Benchmark for Cs2V5O13 (I4mm)

Lattice constant a. Calculations give 7.801 Å with DFT-r2SCAN, 7.88 Å with DFT-HSE06 and 8.022 Å with PBE+U. Measurements give 7.762 Å (tetragonal, X-ray diffraction).

Density. Calculations give 3.55 g/cm³ with r²SCAN+U+rVV10, 3.39 g/cm³ with DFT-r2SCAN and 3.38 g/cm³ with r²SCAN+U. In the lab it is 3.39 g/cm³ (tetragonal).

Lattice constant c. Calculations give 12.3 Å with DFT-HSE06, 12.35 Å with PBE+U and 11.74 Å with DFT-r2SCAN. Measurements give 11.74 Å (tetragonal, X-ray diffraction).